crystal & case & method & remark & result \\
\hline
reaction Ru(dmbd)(CO)2* → Ru(CO)2* + dmbd* on Ru(10-11) & dmbd: 2,3-dimethylbutadiene & harmonic transition-state theory on optB88-vdW//rev-vdW-DF2 & the same calculation in rev-vdW-DF2 missed its lab check on barriers; DFT didn't follow the whole path & log10 of the forward rate constant in s⁻¹ at 200 °C 4.6; log10 of the forward rate constant in s⁻¹ at 300 °C 5.9; log10 of the forward rate constant in s⁻¹ at 400 °C 6.8; log10 of the backward rate constant in site⁻¹ s⁻¹ at 300 °C and unit coverages 2.2 \\
reaction Mo(C6H6)* + O* → Mo* + cyclo[CH(O)CHCHCHCHCH]* on Mo(110) & - & harmonic transition-state theory on rev-vdW-DF2 & this method missed its lab check on barriers; only an estimate, as no saddle converged & log10 of the site-normalized forward rate constant in s⁻¹ at unit coverages, 200 °C -8.4; log10 of the site-normalized forward rate constant in s⁻¹ at unit coverages, 300 °C -4.7; log10 of the site-normalized forward rate constant in s⁻¹ at unit coverages, 400 °C -2.1; log10 of the backward rate constant in site⁻¹ s⁻¹ at 300 °C and unit coverages 12.4 \\